First-principles data

At the HSE06 ΔSCF on r2SCAN geometries level, a calcium–vacancy defect pair (Ca_Hf–V_O) in monoclinic HfO₂ (P2₁/c) (charge -2, on the O site with 3 Hf at 2.04 to 2.14 Å, atom: Ca with 6 O at 2.20 to 2.46 Å, part of the defect) (remark: such values missed their lab check, which had only other elements) shows a Ca 2p BE shift referenced to the calcium-on-hafnium defect with charge -2 of -0.23 eV. At the r2SCAN ΔSCF level, Ca on Ga's site next to P on N's site in wurtzite GaN (P63mc) (charge +1, atom: Ca with 3 N at 2.22 to 2.25 Å and 1 P at 2.64 Å, part of the defect) (remark: such values missed their lab check, which had only other elements) shows a Ca 2p BE shift referenced to the calcium-on-gallium defect with charge -1 of 1.35 eV, a Ca 2p BE shift due to initial-state effects, relative to the Ca-on-Ga defect at q = -1 of 1.54 eV and a core-hole screening contribution to the Ca 2p binding-energy shift with respect to substitutional Ca_Ga with charge -1 of -0.19 eV.